HSE06 predicts that Cd_Zr× in CdZr (space group P4/nmm) (Cd-rich limit, 36-atom supercell) (remark: doubtful: it includes the strain energy of another functional's geometry) has a defect formation energy of -0.03 eV.
HSE06 predicts that S5Sc6 (space group C2/m) has a calculated E_g of 0.00 eV.
HSE12s predicts that PuCl3 (space group P63/m) has a magnetic moment per atom of 1.25 Bohr magnetons per atom.
SevenNet-0 (machine-learned potential) gives the AgPt2Sc4Zn (11-20) surface (space group R-3m) (d_slab = 7.0 Å) a surface energy γ of 0.95 J/m².
HSE06 gives W_In in monoclinic Ge2In2O7 (1 in every 6 substituted) (remark: doubtful: the cell isn't fully relaxed) a calculated largest gap near E_F of 3.510 eV, a calculated ε(lowest unoccupied) − ε(highest occupied) of 0.089 eV, a total magnetization of the cell of 3 Bohr magnetons and a largest local magnetic moment (spin contribution) of 1.648 Bohr magnetons. Experiment gives undoped Ge2In2O7 (C2/m) a band gap of 4.43 eV.
HISS gives the (111) surface of Cs2MnBr6 (space group Fm-3m) (12.2 Å film) a largest local magnetic moment (spin contribution) of 3.776 Bohr magnetons.
PBEsol gives Sn_Si in Rh2Si (space group Pnma) (1 in every 8 substituted) a DOS near E_F (about ±0.4 eV) of 0.666 states/eV per atom.
vdW-DF-C09 predicts that BiBrMgS2 (space group C2/m) (remark: doubtful: it includes the strain energy of another functional's geometry) has a formation energy from the elements of -1.21 eV atom⁻¹.
HSE06 gives the Au5Ba (10-10) surface (space group P6/mmm) (d_slab = 4.0 Å) a calculated E_g of 0.00 eV. In the lab, bulk Au5Ba (P6/mmm) shows a band gap of 0 eV (a metal, no gap).
BEEF-vdW gives the F6In2Zr (010) surface (space group C2/m) (d_slab = 15.5 Å) an ionization potential (IP) of 6.88 eV.
HSE06 predicts that As_Ge (site 1 of 3) in Ge3Si10Sn (space group Cm) (1 in every 6 substituted) has a calculated largest gap near E_F of 0.647 eV and a calculated ε(lowest unoccupied) − ε(highest occupied) of 0.000 eV.
LDA gives Br_Se in pyrite-type MgSe2 (1 in every 16 substituted) a total magnetization of the cell of 1 Bohr magnetons and a largest local magnetic moment (spin contribution) of 0.596 Bohr magnetons.
r²SCAN+rVV10 gives C3HfTaV (space group I4mm) a volume of 10.9 Å³ per atom.
HSE06 gives Zr_Ta (8-fold site) in MoTa (space group I4/mmm) (1 in every 16 substituted) a substitutional energy of 0.77 eV.
r²SCAN+SOC gives I_Te in BiPd2Te3 (space group P-3m1) (1 in every 18 substituted) a DOS near E_F (about ±0.4 eV) of 0.458 states/eV per atom.
HSE06+D3 gives TaV3Se10 (space group Pm) a volume of 30.4 Å³ per atom.
rSCAN predicts that ordered Cs0.5Rb1.5GeCl3Br (space group Amm2) (remark: doubtful: it includes the strain energy of another functional's geometry) has a mixing energy relative to Cs2GeCl3Br and Rb2GeCl3Br in the I4mm structure of -0.403 meV atom⁻¹.
HSE06 predicts that CuZn6Zr2 (space group P-3m1) (remark: doubtful: it includes the strain energy of another functional's geometry) has a formation energy from the elements of -0.19 eV atom⁻¹.
r2SCAN predicts that the Mn3Ni2 (110) surface (space group P4/mmm) (d_slab = 7.8 Å) has a DOS near E_F (about ±0.2 eV) of 0.605 states/eV per atom and a largest local magnetic moment (spin contribution) of 4.312 Bohr magnetons.
r2SCAN gives La2PdRh3Sn2 (space group P3m1) a DOS near E_F (about ±0.4 eV) of 0.557 states/eV per atom.
LDA gives Al substituting for Sn (6-fold site) in CuCo2Sn2 (space group Pmma) (12.5% Al) a DOS near E_F (about ±0.4 eV) of 0.751 states/eV per atom, a spin polarization near the Fermi level of -6.65 %, a total magnetization of the cell of 1.47 Bohr magnetons and a largest local magnetic moment (spin contribution) of 0.238 Bohr magnetons.
r2SCAN predicts that MgRb2Se4Zn2 (space group C2/m) has a volume of 26.5 Å³ per atom.
r²SCAN+rVV10 gives Cs2PtNiH6 (space group P-3m1) (remark: doubtful: the gap is so narrow that the bands may be crossed or inverted) a calculated E_g of 0.08 eV.
GAM gives the (100) surface of Hf2TaGe2 (space group P4/mbm) (10.3 Å film) a work function φ of 3.87 eV.